First-principles data

| formula | case | theory | remark | isotropic ¹⁷O hyperfine constant a_iso [MHz] | ¹⁷O HFC tensor principal value of least magnitude [MHz] | oxygen-17 principal hyperfine parameter A of intermediate magnitude [MHz] | oxygen-17 principal hyperfine parameter A of largest magnitude [MHz] |
|---|---|---|---|---|---|---|---|
| amorphous InGaZnO4 of low density (5.24 g/cm³) | O atom (neighbours Zn at 1.97 Å (which has 4 O), In at 2.07 Å (5 O), In at 2.21 Å (6 O); 2.57 Å from the defect) at interstitial H (charge 0; as H on metal; nearest metals Zn at 1.7 Å, Zn at 1.8 Å, In at 3.0 Å, Zn at 3.1 Å and Ga at 3.5 Å) | r²SCAN | a learned potential made the glass; the structure isn't a minimum in HSE06; this form is never the stable one in HSE06 | -22.1 | -10.4 | -10.8 | -45.3 |